a single Be atom inserted into an organosilicate glass network (SiCOH) with a 2:3 ratio of methyl groups to Si atoms (q = +2, average of the lowest-energy sites of the cells) was studied in DFT (r2SCAN) (remark: the glass is a bond-switching model), where its Bader charge on the Be atom equals 1.78 e and its total spin magnetic moment equals 0.0 μB.
Within DFT (r2SCAN), In on Zn's site next to a vacancy of Zn in wurtzite ZnO (P63mc) (net spin 2 μB at charge +1 and 1 μB at charge 0) (remark: one charge would lose its carrier to a band; depends on the cell's size; such values missed their lab check) is found to have an emission FWHM at 0 K for electron capture in charge state +1 of 0.29 eV.
Within DFT (r2SCAN), potassium diffusing by the vacancy mechanism in RhSi (rhodium monosilicide) (Pnma, No. 62) (replacing silicon, paired with a silicon vacancy, b the shortest and c the longest axis) (remark: not checked against measurements; the host rearranges differently round the pair and the lone vacancy) is found to have a binding energy of the solute–vacancy pair (positive values mean binding) of 1.60 eV.
Within DFT (r2SCAN), an In atom (bonded to 6 O; to 7 O without the defect; 3.42 Å from the defect) at an O vacancy holding one H (charge +1; as H on metal; the missing O was bonded to 3 In and 1 Zn; nearest metals In at 1.8 Å, In at 2.0 Å, Zn at 2.2 Å, In at 2.4 Å and In at 3.4 Å) in a-InZnO (In:Zn = 5:1) (remark: such values missed their lab check, which had only other elements; a learned potential made the glass; includes a lasting rearrangement of the glass) is found to have an indium-115 quadrupolar coupling C_Q of -143 MHz and an asymmetry ηQ of the quadrupole coupling tensor of 0.75.
Cadmium substituting for aluminum in Al₇BN₈ (Cm, No. 8) (ordered alloy, Wyckoff position 4b, coordinated by 4 N at an average distance of 1.90 Å) was studied in hybrid DFT (HSE06) (remark: this charge state isn't settled), where its distance between Cd and its nearest neighbor N in the +3 charge state equals 2.02 Å, its displacement of Cd from the lattice site in charge state +3 equals 0.34 Å, its distance between Cd and its nearest neighbor N in the +2 charge state equals 2.04 Å, its displacement of Cd from the lattice site in charge state +2 equals 0.39 Å, its distance between Cd and its nearest neighbor N in the -1 charge state equals 2.13 Å and its displacement of Cd from the lattice site in charge state -1 equals 0.06 Å.
Brittle cleavage along a (100) sheet of Mn solutes occupying Mo lattice sites in Mo (molybdenum) (Im3̄m, No. 229) (Mn areal density 2.52 nm⁻², i.e. 1 per 4 in-plane primitive cells, uncharged cell, interlayer spacing 1.58 Å at the cut) was studied in DFT (r2SCAN) (remark: not checked against measurements; r2SCAN probably overstates the clean faces' magnetism), where its ideal work of separation to form two relaxed surfaces equals 6.28 J/m^2.
Within HSE06 on r²SCAN geometries, a Ga atom (bonded to 4 O and 1 H; to 4 O without the defect; 1.83 Å from the defect) at an O vacancy holding one H (charge -1; as H on metal; the missing O was bonded to 2 Ga and 1 Zn; nearest metals Ga at 1.4 Å, Zn at 1.9 Å, Ga at 2.3 Å, Ga at 3.0 Å and Zn at 3.4 Å) in amorphous InGaZnO4 (remark: such values missed their lab check; a learned potential made the glass; it may ionize in a larger cell; metals trap two of the electrons, and in HSE06 such forms are almost never as stable as charge +1; the sign means little, as η is near 1) is found to have a C_Q (e²qQ/h) of ⁷¹Ga of 12.7 MHz.
the product adduct in the gas-phase ligand-exchange reaction of MoBr₄ with SiH₂I₂ to give MoBr₃I and SiH₂BrI (in the S = 1 spin state) was studied in ωB97X-D3(BJ), where its entropy minus the summed entropies of the isolated reactants, all at 1 bar and 298 K equals -158.7 J/(mol K), its sum of Hirshfeld atomic charges Σq over the fragment from reactant 1 equals -0.05 e and its Nα − Nβ on the first reactant fragment equals 1.93.
Within LAK on r²SCAN geometries, a Zn atom (bonded to 4 O; 2.93 Å from the defect) at an O vacancy holding one H (charge -1; as H on metal; the missing O was bonded to 3 In; nearest metals In at 1.8 Å, In at 2.3 Å, In at 2.5 Å, Zn at 2.9 Å and Ga at 3.0 Å) in In-Ga-Zn oxide (amorphous, 2:3:1 metal atomic ratio) (remark: such values missed their lab check; a learned potential made the glass; metals trap two of the electrons, and in HSE06 such forms are almost never as stable as charge +1) is found to have a QCC C_Q for Zn-67 of 29.6 MHz.
Boron substituting for gallium in wurtzite gallium mononitride was studied in hybrid DFT (HSE06), where its 0–0 transition energy for electron capture starting from charge state +1 equals 3.05 eV, its Franck-Condon shift dFC for capture of an electron by a center of charge +1 equals 1.24 eV, its mean phonon energy ħω for electron capture at q = +1 equals 44 meV, its lower limit on the Huang–Rhys factor for electron capture by a center of charge +1 equals 28.3, its classical barrier for electron capture by multiphonon emission at a center of charge +1 equals 0.66 eV and its luminescence band maximum for radiative capture of an electron by the defect with charge +1 equals 1.81 eV.
A Cl atom (bonded to Ti; Cl-Ti 2.19 Å) of intact adsorbed TiCl4 on F-terminated monoclinic HfO₂(001) (7.6 bridging F/nm²) (surface coverage 0.95 nm⁻²) was studied in r²SCAN ΔSCF on r²SCAN+rVV10 geometries (remark: not checked against measurements; one of several forms of this termination; the surface is metastable, as it has a lower form), where its ΔBE(Cl 2p3/2) vs. Cl bonded to Ti in TiCl₄(g) equals -1.66 eV, its initial-state contribution to the chlorine 2p3/2 chemical shift from chlorine bonded to titanium in TiCl₄ vapour equals -0.50 eV and its final-state term of ΔBE(Cl 2p3/2) vs. gas-phase TiCl₄ (reference Cl bonded to Ti) equals -1.16 eV.
The reaction N2H4 → NH2* + NH2* (dissociative adsorption) on pristine Cu(110) surface (surface cell area 1.08 nm²) was studied in rev-vdW-DF2//r²SCAN+rVV10 (remark: r2SCAN+rVV10 missed its lab check on barriers; a structure isn't fully relaxed), where its activation barrier relative to the adsorbed state equals 0.78 eV, its energy of the transition state above the separated reactants equals -0.46 eV and its reverse reaction barrier equals 2.35 eV.
A defect pair of gallium substituting for magnesium and scandium substituting for magnesium in B1 magnesium monoxide (charge -1, spin 1/2, about C2v symmetry, nucleus: Sc with 6 O at 2.15 to 2.32 Å, part of the defect and with the most spin) was studied in hybrid DFT (HSE06) (remark: transition-metal guests' couplings missed their lab check; the orbital term is left out, and may be large), where its smallest-magnitude principal value of the ⁴⁵Sc hyperfine tensor equals -56.8 MHz, its ⁴⁵Sc A-tensor principal component of intermediate magnitude equals -61.5 MHz, its eigenvalue of the hyperfine matrix A(⁴⁵Sc) with the largest absolute value equals -166 MHz and its core contribution to the ⁴⁵Sc Fermi contact term equals -127 MHz.
Within HSE06 ΔSCF, a Si atom (bonded to 2 O at 1.65 to 1.66 Å, 1 C at 1.89 Å and 1 Si at 2.33 Å; 1.6 Å from the defect's centre; 0.7 Å into the amorphous SiO2 from the interface) at an O vacancy (charge 0; 2.0 Å into the amorphous SiO2 from the interface) in a stack of 4H-SiC(112̄0) with an overlayer of SiO₂ (remark: atoms' shifts narrowly missed their lab check; one small model of the interface; the frozen core made Si's shifts 12% too large in test molecules) is found to have a defect-induced shift in the Si 2p binding energy of the same atom of -0.76 eV.
The Mo-F pair (Mo on Ru's site and F off-centre on a vacant Ru site) in Ru (P63/mmc) (96-site supercell, 3.54 Å apart, on lattice sites 4.27 Å apart, sharing 3 host neighbours, F beside 3 Ru) was studied in DFT (r2SCAN), where its closest F-Ru contact equals 2.14 Å and its F off-site displacement equals 0.75 Å.
Within r²SCAN+rVV10, vacancy-compensated Tb-doped Pca2₁ Hf₀.₅Zr₀.₅O₂, Tb on 6.25% of cation sites and vacancies on 1.56% of O sites (unstressed, one Hf₁₅Zr₁₅Tb₂O₆₃ SQS, uniform polarization inversion, SA-type oxygen displacement across the cation planes, Pbcm structure on the path) is found to have an anion switching displacement relative to the cations (mean) of 0.703 Å and a path-averaged effective charge of an anion of -2.02 e.
the reaction Al(CH3)3* → Al(CH3)2* + CH3* on Al-terminated RuAl(100) precovered with 2.5 (EtCp) per nm² (1.61 nm² surface supercell) was studied in harmonic transition-state theory on r²SCAN+rVV10//rev-vdW-DF2 (remark: the same calculation in rev-vdW-DF2 missed its lab check on clean surfaces' barriers; the barrier may be far too high, as the path may not begin at the reactant's lowest pose; the saddle has no imaginary mode on a rigid slab; the layer rearranges into a higher form than its reference, and a lower one may exist; the search may have missed a lower arrangement of the layer; any barrier to entering the layer is left out), where its log10 γ (reaction probability per gas-phase collision with the surface, no blocking by the layer, 300 °C) equals -8.1.
Within rev-vdW-DF2//r²SCAN+rVV10, the reaction O-H* + ZrCl4 → O-ZrCl3* + HCl (first ligand exchange) on hydroxylated anatase TiO₂(001) with 4.7 terminal OH/nm² (surface cell area 1.28 nm²) (remark: r2SCAN+rVV10 missed its lab check on barriers) is found to have an activation barrier relative to the adsorbed state of 0.68 eV, an energy of the transition state above the separated reactants of -0.37 eV and an energetic span of the reaction path, desorption included (largest rise from any state to a later one) of 1.00 eV.
An O atom (bonded to 2 In and 1 Ga; 3.74 Å from the defect) at an O vacancy holding two H (charge +2; as one H on metal and a hydroxyl; the missing O was bonded to 2 In and 1 Ga; nearest metals Ga at 1.9 Å, In at 2.3 Å, In at 2.4 Å, In at 3.4 Å and Ga at 3.5 Å) in a-InGaO (In:Ga = 1:2) was studied in DFT (r2SCAN) (remark: such values missed their lab check; a learned potential made the glass; includes a lasting rearrangement of the glass), where its oxygen-17 quadrupolar coupling C_Q equals 4.92 MHz and its asymmetry ηQ of the quadrupole coupling tensor equals 0.21.
Within DD-PBE0 on HSE06 geometries, Hg on In's site in bixbyite In2O3 (Ia-3) (charge 0, spin 1/2, on the In site with 6 O at a mean 2.19 Å, about C2 symmetry, nucleus: In with 6 O at 2.13 to 2.23 Å, 2.21 Å from the atom with the most spin, mean of 2 alike) (remark: the isotropic part lacks core polarization) is found to have a ¹¹⁵In isotropic hyperfine constant of -39.3 MHz and an anisotropic ¹¹⁵In hyperfine interaction constant b (A∥ = a + 2b) of 1.17 MHz.
the bond-breaking step that turns adsorbed SiI₂ into adsorbed SiI plus iodine adatom on Co/Si-terminated CoSi₂(110) was studied in harmonic transition-state theory on optB88-vdW//rev-vdW-DF2 (remark: the same calculation in rev-vdW-DF2 missed its lab check on barriers; an adsorbate has partly split), where its log10 of the forward rate constant in s⁻¹ at 200 °C equals 9.8, its log10 of the forward rate constant in s⁻¹ at 300 °C equals 10.3 and its log10 of the forward rate constant in s⁻¹ at 400 °C equals 10.6.
Within r²SCAN+rVV10, one H2O molecule in amorphous Hf2Si2O5N2 (at one cell's lowest site, centred 2.15 Å from the nearest atom of the undisturbed glass, closest contact H to O 1.29 Å, at rest) (remark: a learned potential made the glass; for the intact gas, which may also react with the glass) is found to have a highest harmonic normal-mode frequency of the gas species with the glass network fixed of 3260 cm⁻¹, a 2nd largest harmonic wavenumber of the guest species with the host immobilized of 1980 cm⁻¹, a harmonic wavenumber ν̃ of the 3rd highest guest mode in a rigid glass matrix of 1590 cm⁻¹, a 4th highest harmonic frequency of the guest (host atoms fixed) of 1130 cm⁻¹, a 5th highest harmonic frequency of the guest (host atoms fixed) of 960 cm⁻¹ and a 6th highest harmonic frequency of the guest (host atoms fixed) of 680 cm⁻¹.
Within r²SCAN ΔSCF on r²SCAN+rVV10 geometries, a Zr atom (bonded to 3 N, H and 5 C, and to O of the surface) of intact adsorbed ZrCp(NMe2)3 on ZrO₂(1̄11) (monoclinic, clean surface) (surface coverage 0.75 nm⁻²) (remark: not checked against measurements; less sure for a transition metal in a compound) is found to have a shift in Zr 3d5/2 binding energy from Zr bonded to 3 N and 5 C in gas-phase ZrCp(NMe2)3 of 1.38 eV, an initial-state part of the Zr 3d5/2 shift (relative to Zr bonded to 3 N and 5 C in gaseous ZrCp(NMe2)3) of 2.53 eV and a final-state (screening) part of the Zr 3d5/2 shift (relative to Zr bonded to 3 N and 5 C in gaseous ZrCp(NMe2)3) of -1.15 eV.
the aqueous oxidation of the Si-Si bond of SiF3-SiH2PH2 (a cluster model of phosphorus-doped silicon) by HO2⁻ (3 additional explicit water molecules, 1 M etchant, stepwise oxidation) was studied in ωB97M-V/SMD//B3LYP-D4 (remark: this method missed its lab check), where its free energy of the pre-reaction complex with respect to the isolated reactants at 25 °C equals 15.5 kJ mol⁻¹, its Gibbs energy of the addition intermediate at 25 °C measured from the isolated reactants equals -58.6 kJ mol⁻¹, its Gibbs energy of the second transition state relative to the separated reactants (2 Si-O bonds form, Si-Si breaks, O-O breaks and H transfer, 25 °C) equals -21.9 kJ/mol and its free energy of the product complex with respect to the isolated reactants at 25 °C equals -610.6 kJ mol⁻¹.
The reaction H* + H* → H2(g) (recombinative desorption) at the two atoms of the upper terrace's last dimer (Si-H and Ge-H) on Si(001)-(2×1):H with rebonded SB steps (surface cell area 4.73 nm²) was studied in RPBE//r²SCAN+rVV10 (remark: not checked against measurements), where its net reaction energy to the desorbed, separated products equals 1.38 eV, its reaction energy, final state = products on the surface before desorption equals 1.39 eV and its E_des of the gaseous product equals -0.01 eV.
Within PBEsol on HSE06 geometries, Ge on Si's site next to interstitial Cu in α-quartz SiO2 (P3221) (charge 0, spin 1/2, about C1 symmetry, nucleus: Si with 4 O at 1.61 to 1.62 Å, 2.78 Å from the atom with the most spin) (remark: this charge is never the stable one) is found to have a spin-up minus spin-down electron count in the atom's Voronoi cell of 0.007 electrons.
solid Cr(C9H14Si)2 (C9H14Si has SMILES C[Si](C)(C)c1ccccc1) (P212121 molecular crystal, primitive cell of 4 formula units) was studied in r²SCAN-D4//rev-vdW-DF2 (remark: the same calculation in rev-vdW-DF2 missed its lab check on differences between like compounds), where its sublimation energy excluding zero-point and thermal contributions equals 109.1 kJ mol⁻¹, its Δ_subH at 298 K (approximated by static Δ_subE − 2RT) equals 104.1 kJ mol⁻¹ and its van der Waals (D4) contribution to the static-lattice sublimation energy equals 78.6 kJ mol⁻¹.
Within r²SCAN molecular dynamics, one impact of a neutral 50 eV Ar atom on CH₃-terminated Si(111) (0° incidence, line of flight 1.03 Å from a H atom sitting 2.3 Å above the top and 1.30 Å from another H atom sitting 2.3 Å above the top, T_slab = 0 K, depths below the topmost host atom (negative above)) (remark: one trajectory, not a mean) is found to have a kinetic energy of the projectile at t = 0.8 fs of 50.02 eV, a kinetic energy of the projectile at t = 5 fs of 49.81 eV, a kinetic energy of the projectile at t = 9.2 fs of 48.42 eV, a kinetic energy of the projectile at t = 13.5 fs of 44.08 eV, a kinetic energy of the projectile at t = 18 fs of 38.89 eV and a kinetic energy of the projectile at t = 22.7 fs of 36.81 eV.
Within hybrid DFT (HSE06), a defect pair of fluorine substituting for oxygen and germanium substituting for lanthanum in hexagonal lanthanum sesquioxide (charge +1, spin 1/2, on the O site with 6 La at a mean 2.73 Å, about Cs symmetry, nucleus: O with 1 Ge at 1.93 Å and 3 La at 2.50 to 2.58 Å, 1.93 Å from the atom with the most spin) (remark: this charge is never the stable one) is found to have a p-orbital spin population in the atom's PAW sphere of 0.102 electrons.
Within HSE06 (relaxed in HSE06) + transition-state theory with r²SCAN prefactors, two H trapped at one O vacancy in amorphous In–Zn–O with an In:Zn cation ratio of 1:2 (averaged over sites) (remark: a learned potential made the glass; not checked against measurements; a larger cell would probably lower r2SCAN's barrier at some sites) is found to have a log10 rate constant (s⁻¹) for the lowest-barrier conversion of two metal-bound H into one metal-bound H and a hydroxyl, q = 0, T = 100 °C of -1.5.
Within LDA on r²SCAN+rVV10 geometries, ferroelectric orthorhombic (Pca2_1) Hf₀.₅Zr₀.₅O₂(111) sandwiched between short-circuited Pt(111) electrodes (6 cation planes thick, ordered alloy, fcc Pt strained to fit the film, abrupt single-domain model, polarization counted from cubic fluorite, with Ta in place of all the outermost cations and 1/2 O added for each outermost cation at its top interface, at the top electrode) (remark: the same calculation in r2SCAN+rVV10 missed its lab check; an electrode reconstructed; includes any change in the interface's bonding) is found to have an n-type Schottky barrier for P away from the electrode relative to P toward it of -0.18 eV.
A Ga atom (bonded to 5 O; 2.87 Å from the defect) at interstitial H (charge -1; as a hydroxyl; nearest metals Ga at 2.4 Å, In at 2.6 Å, Ga at 2.7 Å, Ga at 2.9 Å and Ga at 2.9 Å) in a-InGaO (In:Ga = 1:5) was studied in DFT (r2SCAN) (remark: such values missed their lab check; a learned potential made the glass; metals trap two of the electrons, and in HSE06 such forms are almost never as stable as charge +1), where its C_Q (e²qQ/h) of ⁷¹Ga equals 13.5 MHz and its asymmetry ηQ of the quadrupole coupling tensor equals 0.34.